Calculated properties

| crystal | system | functional | remark | result |
|---|---|---|---|---|
| Hf-doped zinc-blende ZnO (2.08% of cation sites) with 2.08% compensating cation vacancies | relaxed lattice parameters and positions (zero stress), one Zn46HfO48 SQS, no configurational averaging | HSE06 on r²SCAN+rVV10 geometries | not checked against measurements | relative energy (wurtzite phase = 0) 32.0 meV per formula unit |
| initially bare α-quartz SiO2(0001), closed by siloxane bridges, then modified (added HF: 3.5 per nm²) | recoil ejection of SiF(OH) from the surface, kick along the outward normal to the group SiF(OH) as a whole, which has 2 Si-O bonds to the surface and whose Si lies 2.08 Å below the highest atom, 1.44 nm² cell at 0 K, one trajectory after a recoil of 19.79 eV | r²SCAN molecular dynamics | - | potential energy change at 7.01 fs 2.51 eV; potential energy change at 14.2 fs 5.80 eV; potential energy change at 23.18 fs 9.10 eV; potential energy change at 35.92 fs 12.44 eV; potential energy change at 66.17 fs 13.88 eV; potential energy change at 119.6 fs 14.10 eV |